Calculations on Ba5Ag2Ga (space group I4/mcm) with r²SCAN yield an electron population outside the atomic regions per formula unit of 0.05.

With r²SCAN, we obtain for ScPd6Ga (space group Cmmm) a real permittivity ε′ at 633 nm of 1.0 and an imaginary dielectric function ε_2(633 nm) of 26.

Calculations on Ti8Cu3Zn (space group P4/mmm, No. 123) with r²SCAN yield an ε_2^inter(0.5 eV) of 60, an ε_2^inter(0.75 eV) of 39, an ε_2^inter(1 eV) of 36, an ε_2^inter(1.25 eV) of 37, an ε_2^inter(1.5 eV) of 30 and an ε_2^inter(2 eV) of 27.

Calculations on Y2NiAg (space group Amm2, No. 38) with r²SCAN yield an avg. Bader charge (Y) of 1.54 e, an avg. Bader charge (Ni) of -1.53 e and an avg. Bader charge (Ag) of -1.56 e.